First-principles data

PET-OMat-S (machine-learned potential) gives CoPd2Ni5 in Cmmm, no. 65 a shear modulus (VRH average) of 78.42 GPa, a Hill-averaged Young's modulus of 205.3 GPa, a Poisson's ratio (Voigt–Reuss–Hill average) of 0.309, a longitudinal wave speed c_L in a polycrystal of 5.387 km s⁻¹, an isotropic aggregate V_S of 2.832 km s⁻¹ and an elastic-constant Debye temperature T_D of 411.9 K. PET-OMat-S (machine-learned potential) predicts that YSc2AlN4 in Cm, no. 8 has a shear modulus (VRH average) of 113.4 GPa, a Hill-averaged Young's modulus of 277.5 GPa, a Poisson's ratio (Voigt–Reuss–Hill average) of 0.224, a longitudinal wave speed c_L in a polycrystal of 8.294 km s⁻¹, an isotropic aggregate V_S of 4.949 km s⁻¹ and an elastic-constant Debye temperature T_D of 717.6 K. PET-OMat-S+D3(BJ) (machine-learned potential) gives KBaHgSb in P-43m, no. 215 a shear modulus (VRH average) of 15.44 GPa, a Hill-averaged Young's modulus of 37.28 GPa, an elastic constant C11 of 38.71 GPa, an elastic constant C12 of 12.50 GPa, an elastic constant C44 of 17.22 GPa and a Poisson's ratio (Voigt–Reuss–Hill average) of 0.207. PET-OMat-S (machine-learned potential) gives RuPt4NiSi4 in Amm2 a shear modulus (VRH average) of 61.31 GPa, a Hill-averaged Young's modulus of 166.1 GPa, a Poisson's ratio (Voigt–Reuss–Hill average) of 0.354, a longitudinal wave speed c_L in a polycrystal of 4.744 km s⁻¹, an isotropic aggregate V_S of 2.254 km s⁻¹ and an elastic-constant Debye temperature T_D of 309.7 K. MACE-MPA-0 (machine-learned potential) gives Al3S4 in P-43m, no. 215 a shear modulus (VRH average) of 20.72 GPa, a Hill-averaged Young's modulus of 55.59 GPa, a relative energy vs. the C2/m polymorph of -9.31 meV per atom, a Poisson's ratio (Voigt–Reuss–Hill average) of 0.341, a longitudinal wave speed c_L in a polycrystal of 6.000 km s⁻¹ and an isotropic aggregate V_S of 2.945 km s⁻¹. SevenNet-0 (machine-learned potential) gives Nb3CrAl2C2 in P3m1, no. 156 a shear modulus (VRH average) of 56.35 GPa, a Hill-averaged Young's modulus of 152.4 GPa, an elastic constant C11 of 239.7 GPa, an elastic constant C12 of 138.9 GPa, an elastic constant C13 of 132.4 GPa and an elastic constant C33 of 261.3 GPa. PET-OMAD-S (machine-learned potential) predicts that In5N2Sb3 in Imm2, no. 44 has a shear modulus (VRH average) of 21.24 GPa, a Hill-averaged Young's modulus of 57.12 GPa, a Poisson's ratio (Voigt–Reuss–Hill average) of 0.345, a longitudinal wave speed c_L in a polycrystal of 3.750 km s⁻¹, an isotropic aggregate V_S of 1.825 km s⁻¹ and an elastic-constant Debye temperature T_D of 208.2 K. PET-OMAD-S (machine-learned potential) gives MgSbTe2Cl in C2/m, no. 12 a shear modulus (VRH average) of 13.73 GPa, a Hill-averaged Young's modulus of 34.14 GPa, a Poisson's ratio (Voigt–Reuss–Hill average) of 0.243, a longitudinal wave speed c_L in a polycrystal of 2.894 km s⁻¹, an isotropic aggregate V_S of 1.686 km s⁻¹ and an elastic-constant Debye temperature T_D of 179.2 K. PET-MAD-S 1.6 (machine-learned potential) gives Zr4N3 in R-3m, no. 166 a shear modulus (VRH average) of 100.1 GPa, a Hill-averaged Young's modulus of 249.4 GPa, an elastic constant C11 of 310.4 GPa, an elastic constant C12 of 82.37 GPa, an elastic constant C13 of 98.99 GPa and an elastic constant C33 of 293.4 GPa. MACE-MPA-0 (machine-learned potential) predicts that Zr4N in Cmce, no. 64 has a shear modulus (VRH average) of 44.35 GPa, a Hill-averaged Young's modulus of 117.8 GPa, a Poisson's ratio (Voigt–Reuss–Hill average) of 0.328, a longitudinal wave speed c_L in a polycrystal of 5.165 km s⁻¹, an isotropic aggregate V_S of 2.615 km s⁻¹ and an elastic-constant Debye temperature T_D of 324.8 K. PET-OMAD-S (machine-learned potential) predicts that Cs3Na3Bi2 in P3m1 has a shear modulus (VRH average) of 5.49 GPa, a Hill-averaged Young's modulus of 13.64 GPa, an elastic constant C11 of 23.46 GPa, an elastic constant C12 of 8.21 GPa, an elastic constant C13 of 6.05 GPa and an elastic constant C33 of 7.30 GPa. PET-OMat-S (machine-learned potential) gives CsRbRuCl4Br2 in I-4m2, no. 119 a shear modulus (VRH average) of 5.08 GPa, a Hill-averaged Young's modulus of 12.94 GPa, an elastic constant C11 of 16.92 GPa, an elastic constant C12 of 5.95 GPa, an elastic constant C13 of 6.80 GPa and an elastic constant C33 of 13.03 GPa. PET-OMat-S (machine-learned potential) gives Pd4Ni in I4/mmm, no. 139 a shear modulus (VRH average) of 52.20 GPa, a Hill-averaged Young's modulus of 141.7 GPa, an elastic constant C11 of 241.7 GPa, an elastic constant C12 of 105.3 GPa, an elastic constant C13 of 149.4 GPa and an elastic constant C33 of 192.2 GPa. r2SCAN predicts that RbLiWO4 in P63, no. 173 (remark: doubtful: the cell is unstable against strain in DFT) has a shear modulus (VRH average) of 9.47 GPa, a Hill-averaged Young's modulus of 25.43 GPa, an elastic constant C11 of 39.87 GPa, an elastic constant C12 of 18.72 GPa, an elastic constant C13 of 17.04 GPa and an elastic constant C33 of 59.37 GPa. MACE-MPA-0 (machine-learned potential) predicts that HfPdMnGa in F-43m, no. 216 has a shear modulus (VRH average) of 23.17 GPa, a Hill-averaged Young's modulus of 65.04 GPa, an elastic constant C11 of 116.3 GPa, an elastic constant C12 of 110.8 GPa, an elastic constant C44 of 64.60 GPa and a Poisson's ratio (Voigt–Reuss–Hill average) of 0.404. SevenNet-l3i5 (machine-learned potential) gives TiNi7 in P-6m2, no. 187 (constrained to the VNi7 lattice) a shear modulus (VRH average) of 71.86 GPa, a Hill-averaged Young's modulus of 194.9 GPa, an elastic constant C11 of 322.7 GPa, an elastic constant C12 of 194.4 GPa, an elastic constant C13 of 153.9 GPa and an elastic constant C33 of 378.4 GPa. MACE-MPA-0 (machine-learned potential) gives Pt2Li3 in I4/mmm, no. 139 (remark: doubtful: it relaxed to a cell whose proportions differ from the given one's by over 8%) a shear modulus (VRH average) of 31.99 GPa, a Hill-averaged Young's modulus of 80.60 GPa, an elastic constant C11 of 156.6 GPa, an elastic constant C12 of 23.66 GPa, an elastic constant C13 of 42.62 GPa and an elastic constant C33 of 48.12 GPa. r2SCAN predicts that ZnPtF6 in P-31c, no. 163 has a shear modulus (VRH average) of 27.99 GPa, a Hill-averaged Young's modulus of 71.16 GPa, an elastic constant C11 of 72.28 GPa, an elastic constant C12 of 30.31 GPa and an elastic constant C13 of 43.45 GPa. PBEsol gives NaBiHf2O6 in C2/m, no. 12 a shear modulus (VRH average) of 32.43 GPa, a Hill-averaged Young's modulus of 79.41 GPa, a Poisson's ratio (Voigt–Reuss–Hill average) of 0.225, a longitudinal wave speed c_L in a polycrystal of 3.635 km s⁻¹ and an isotropic aggregate V_S of 2.167 km s⁻¹. MACE-MPA-0 (machine-learned potential) gives Fe3As in P63/mmc, no. 194 a shear modulus (VRH average) of 22.31 GPa, a Hill-averaged Young's modulus of 62.96 GPa, a relative energy vs. the Pm-3m polymorph of 8.03 meV per atom, a Poisson's ratio (Voigt–Reuss–Hill average) of 0.411, a longitudinal wave speed c_L in a polycrystal of 4.144 km s⁻¹ and an isotropic aggregate V_S of 1.612 km s⁻¹. MACE-MPA-0 (machine-learned potential) predicts that LaNiGe in P63/mmc, no. 194 has a shear modulus (VRH average) of 21.49 GPa, a Hill-averaged Young's modulus of 58.77 GPa, an elastic constant C11 of 111.0 GPa, an elastic constant C12 of 79.34 GPa, an elastic constant C13 of 49.38 GPa and an elastic constant C33 of 96.64 GPa. PET-OMat-S (machine-learned potential) predicts that CaCuP in Amm2, no. 38 has a shear modulus (VRH average) of 47.15 GPa, a Hill-averaged Young's modulus of 116.5 GPa, a highest Γ-point phonon frequency of the simulation cell of 341.6 cm^-1, a Poisson's ratio (Voigt–Reuss–Hill average) of 0.235, a longitudinal wave speed c_L in a polycrystal of 5.847 km s⁻¹ and an isotropic aggregate V_S of 3.439 km s⁻¹. MACE-MPA-0 (machine-learned potential) predicts that Y4LaIn3O12 in P-1, no. 2 has a shear modulus (VRH average) of 49.10 GPa, a Hill-averaged Young's modulus of 131.0 GPa, a Poisson's ratio (Voigt–Reuss–Hill average) of 0.335, a longitudinal wave speed c_L in a polycrystal of 5.716 km s⁻¹, an isotropic aggregate V_S of 2.850 km s⁻¹ and an elastic-constant Debye temperature T_D of 393.5 K. PET-MAD-S 1.6 (machine-learned potential) predicts that Al5Ga3N4As4 in Cm has a shear modulus (VRH average) of 36.67 GPa, a Hill-averaged Young's modulus of 96.87 GPa, a Poisson's ratio (Voigt–Reuss–Hill average) of 0.321, a longitudinal wave speed c_L in a polycrystal of 5.644 km s⁻¹, an isotropic aggregate V_S of 2.899 km s⁻¹ and an elastic-constant Debye temperature T_D of 378.6 K.